crystal	system	theory	remark	result
clean Al(100) surface after addition of 12.6 F/nm²	recoil ejection of Al from the surface, kick along the outward normal to the Al atom, which has 6 Al-F and 2 Al-Al bonds to the surface and lies 1.16 Å below the highest atom, 1.27 nm² cell at 0 K	r²SCAN+rVV10 on r²SCAN geometries	the same calculation in r2SCAN missed its lab check on differences between elements' cohesive energies	frozen-atom removal energy (to take neutral Al far away with every atom frozen) 12.90 eV
fluorinated m-HfO2(001) (7.6 bridging F nm⁻²)	recoil ejection of F from the surface, kicked atom F, the highest in the slab, with 2 F-Hf bonds to the surface, launched at 50° to the outward surface normal, azimuth random among open directions, cell area 1.06 nm², 0 K	PBEsol on r²SCAN geometries	not checked against measurements	frozen-atom removal energy (to take neutral F far away with every atom frozen) 7.58 eV